At the r2SCAN level, cubic RbNa$_{3}$Pa$_{4}$O$_{12}$ (space group Im$\bar{3}$) shows an O 2p orbital occupancy per atom of 4.7 and a band center ε_2p − E$_{VBM}$ of occupied O states of -1.76 eV.

According to r2SCAN, monoclinic Rb$_{2}$CaZn$_{2}$O$_{4}$ (space group C2/m) has a Rb 4p orbital occupancy per atom of 6.0, a band center ε_4p − E$_{VBM}$ of occupied Rb states of -10.38 eV, a Zn 3d orbital occupancy per atom of 9.9, a band center ε_3d − E$_{VBM}$ of occupied Zn states of -5.03 eV, an O 2p orbital occupancy per atom of 5.4 and a band center ε_2p − E$_{VBM}$ of occupied O states of -1.64 eV.

According to r2SCAN+rVV10, Mg(ClO2)2·6H2O (space group P42/nmc) has a H 1s orbital occupancy per atom of 0.3, a band center ε_1s − E$_{VBM}$ of occupied H states of -7.90 eV, a Cl 3p orbital occupancy per atom of 3.6, a band center ε_3p − E$_{VBM}$ of occupied Cl states of -5.39 eV, an O 2p orbital occupancy per atom of 4.9 and a band center ε_2p − E$_{VBM}$ of occupied O states of -4.17 eV.

At the r2SCAN level, monoclinic CoRh$_{3}$Ir$_{4}$ (space group C2/m) shows a Co 3d orbital occupancy per atom of 7.6, an E$_{F}$-referenced center of mass of the occupied Co 3d partial DOS of -2.84 eV, a Rh 4d orbital occupancy per atom of 8.2, an E$_{F}$-referenced center of mass of the occupied Rh 4d partial DOS of -3.25 eV, an Ir 5d orbital occupancy per atom of 7.8 and an E$_{F}$-referenced center of mass of the occupied Ir 5d partial DOS of -3.76 eV.

According to r2SCAN, monoclinic Ca$_{2}$AuZn (space group P2$_{1}$/m) has an Au 5d orbital occupancy per atom of 9.8, an E$_{F}$-referenced center of mass of the occupied Au 5d partial DOS of -4.88 eV, a Zn 3d orbital occupancy per atom of 10 and an E$_{F}$-referenced center of mass of the occupied Zn 3d partial DOS of -7.55 eV.

According to r2SCAN, tetragonal zinc germanate (Zn$_{2}$GeO$_{4}$) (space group P4$_{1}$22) has an O 2p orbital occupancy per atom of 5.2 and a band center ε_2p − E$_{VBM}$ of occupied O states of -3.16 eV.

According to r2SCAN, trigonal EuPdTeO$_{6}$ (space group P312) has a Eu 5d orbital occupancy per atom of 0.9, an E$_{F}$-referenced center of mass of the occupied Eu 5d partial DOS of -4.88 eV, a Eu 4f orbital occupancy per atom of 6.5, an E$_{F}$-referenced center of mass of the occupied Eu 4f partial DOS of -0.76 eV, a Pd 4d orbital occupancy per atom of 8.0 and an E$_{F}$-referenced center of mass of the occupied Pd 4d partial DOS of -4.44 eV.

At the r2SCAN level, orthorhombic SrAgSn (space group Imm2) shows an Ag 4d orbital occupancy per atom of 9.9, an E$_{F}$-referenced center of mass of the occupied Ag 4d partial DOS of -5.28 eV, a Sn 5s orbital occupancy per atom of 1.6, an E$_{F}$-referenced center of mass of the occupied Sn 5s partial DOS of -7.67 eV, a Sn 5p orbital occupancy per atom of 3.7 and an E$_{F}$-referenced center of mass of the occupied Sn 5p partial DOS of -2.37 eV.